formula & space group & case & theory & remark & defect formation enthalpy ΔH$_f$ [eV] \\
\hline
tetragonal NdRh2Si2 & I4/mmm, No. 139 & neutral vacancy on the Si sublattice (V_{Si}), 25-atom simulation cell, with respect to the elemental phases & SevenNet-l3i5 (machine-learned potential) & - & 2.49 \\
Sn$_3$GeSi$_8$ & Cm, #8 & neutral germanium antisite on the tin site (site 2 of 3), pure-element reservoirs, 36-atom supercell & MACE-MPA-0 (machine-learned potential) & - & -0.34 \\
InGa2AlO6 & Cm & neutral Li interstitial, 30-atom cell, from the pure elements & RPBE & doubtful: it includes the strain energy of another functional's geometry & 0.38 \\
Al$_5$NiCo$_4$ & P4/m, #83 & neutral vacant cobalt site, pure-element reservoirs, 30-atom supercell & SevenNet-l3i5 (machine-learned potential) & - & 0.90 \\
HfN & I4/mmm, #139 & neutral oxygen in an interstitial position, biaxially strained by +0.75% in the (001) plane, supercell of 32 atoms, nitrogen-rich & PBEsol & doubtful: it includes the strain energy of another functional's geometry & -1.23 \\
mitrofanovite Pt$_3$Te$_4$ & - & neutral vacant platinum site (next to 6 Te), Te-rich limit, 28-atom supercell & PBE & - & 1.81 \\
CsCaH3 & R-3m & neutral H vacancy, under -1% of biaxial strain in the (111) plane (on the ordered crystal's own axes), 45-atom cell, from the pure elements & r2SCAN & - & 1.37 \\
Al$_5$Cu$_3$ & Pmm2, #25 & neutral vacant aluminum site (site 2 of 4), Cu-rich limit, 32-atom supercell & PW91 & doubtful: it includes the strain energy of another functional's geometry & 0.26 \\
PtSnSe$_4$ & P$\bar{3}$m1, #164 & neutral interstitial platinum, pure-element reservoirs, 24-atom supercell & MACE-MPA-0 (machine-learned potential) & doubtful: it includes the strain energy of another functional's geometry & 1.23 \\
WMo3S5Se3 & Cm & neutral Se-on-S antisite (site 4 of 5), 24-atom cell, from the pure elements & r2SCAN+D3(BJ) & doubtful: it includes the strain energy of another functional's geometry & 0.58 \\
GaScS$_3$ & - & neutral vacant scandium site in a sheet, pure-element reservoirs, 35-atom supercell & PBE & - & 8.59 \\
ordered In$_{0.75}$Ga$_{0.25}$N & R3m, #160 & neutral interstitial indium, pure-element reservoirs, 32-atom supercell & PBEsol+D3 & doubtful: it includes the strain energy of another functional's geometry & 5.92 \\
WTaS$_4$ & P$\bar{6}$m2, #187 & neutral fluorine in an interstitial position, pure-element reservoirs, 24-atom supercell & PET-MAD-S 1.6 (machine-learned potential) & doubtful: it includes the strain energy of another functional's geometry & -0.24 \\
ZrSiS & Cmme & neutral Si vacancy, under +1.6% of biaxial strain in the (110) plane, 24-atom cell, from the pure elements & LDA & doubtful: it includes the strain energy of another functional's geometry & 2.31 \\
hexagonal perovskite NiRbCl$_3$ & - & neutral vacant nickel site, pure-element reservoirs, 30-atom supercell & PBEsol & doubtful & 1.65 \\
ordered Si$_{0.5}$Ge$_{2.5}$N$_4$ & Pm, #6 & neutral vacant nitrogen site (site 3 of 8), pure-element reservoirs, 28-atom supercell & PET-OMat-S (machine-learned potential) & - & 2.29 \\